harmonic transition-state theory on RPBE//rev-vdW-DF2 predicts that MoO$_2$(C$_2$H$_4$)I* → MoO$_2$I* + C$_2$H$_4$* on Mo(110) has a log10 k$_{fwd}$ (s⁻¹) at 200 °C of 6.7, a log10 k$_{fwd}$ (s⁻¹) at 300 °C of 7.8 and a log10 k$_{fwd}$ (s⁻¹) at 400 °C of 8.6.
harmonic transition-state theory on optB88-vdW//rev-vdW-DF2 predicts that the reaction HCN* → CN* + H* on Si-terminated C49-TiSi2(021) (axes a < c < b) (remark: the same calculation in rev-vdW-DF2 missed its lab check on barriers) has a log10 k$_{fwd}$ (s⁻¹) at 200 °C of 3.0, a log10 k$_{fwd}$ (s⁻¹) at 300 °C of 4.8, a log10 k$_{fwd}$ (s⁻¹) at 400 °C of 6.1, a 300 °C reverse rate constant per site at unit coverages, log10(k/s⁻¹) of 7.7 and a log₁₀ of the surface reaction probability per collision from the gas phase at 300 °C of 0.0.
harmonic transition-state theory on rev-vdW-DF2 predicts that the cleavage of adsorbed SiH$_2$OC(CF$_3$)(CHC(CF$_3$)(O)) into surface-bound hexafluoroacetylacetonate and SiH$_2$ on the (211) face of iridium (hfac: hexafluoroacetylacetonate) (remark: this method missed its lab check on barriers; a pose with a barely broken bond is lower) has a log10 k$_{fwd}$ (s⁻¹) at 200 °C of 1.6, a log10 k$_{fwd}$ (s⁻¹) at 300 °C of 3.6 and a log10 k$_{fwd}$ (s⁻¹) at 400 °C of 5.1.
harmonic transition-state theory on RPBE//rev-vdW-DF2 predicts that RuH(PF$_2$)$_2$* → RuH(PF$_2$)* + PF$_2$* on Ru(0001) (remark: an earlier saddle may be higher) has a log10 k$_{fwd}$ (s⁻¹) at 200 °C of 7.8, a log10 k$_{fwd}$ (s⁻¹) at 300 °C of 8.6, a log10 k$_{fwd}$ (s⁻¹) at 400 °C of 9.1 and a 300 °C reverse rate constant per site at unit coverages, log10(k/s⁻¹) of 8.0.